First-principles data

| formula | space group | case | theory | result |
|---|---|---|---|---|
| ReMoO6 | P4/nmm | -4.5% biaxial strain in the (001) plane | r²SCAN | mean density of states in a window of roughly ±0.4 eV centred on E_F 0.149 states/eV per atom; average in-plane normal stress (+ tensile, − compressive) -9.022 GPa |
| W3MoSi8 | C2/m | - | PBE | mean density of states in a window of roughly ±0.4 eV centred on E_F 0.134 states/eV per atom |
| Mo3Si3C5 | Cm | on the lattice of Nb3Si3C5 | PBE | mean density of states in a window of roughly ±0.4 eV centred on E_F 0.360 states/eV per atom |
| SnGe2Si | Cm, monoclinic | 25% unlike-species pairs, R3m ordering | LDA | mean density of states in a window of roughly ±0.4 eV centred on E_F 0.047 states/eV per atom; energy measured from that of the Cm ordering with an unlike-pair fraction of 62% 17.62 meV per atom |
| Rb4AgInH8 | Cmmm | - | WC | mean density of states in a window of roughly ±0.4 eV centred on E_F 0.331 states/eV per atom |
| Pd2RuPtSi8 | Pmm2, orthorhombic | using the Co2RuPtSi8 cell parameters | revPBE | mean density of states in a window of roughly ±0.4 eV centred on E_F 0.185 states/eV per atom |
| MoCoAl10 | R-3, rhombohedral | (0001) biaxial strain, ε = +1.6% | LDA | mean density of states in a window of roughly ±0.4 eV centred on E_F 0.473 states/eV per atom; ΔE vs. the undeformed cell 4.117 meV per atom; average in-plane normal stress (+ tensile, − compressive) 2.828 GPa |
| cobalt diantimonide | Pa-3, cubic | - | PBE | mean density of states in a window of roughly ±0.4 eV centred on E_F 0.858 states/eV per atom |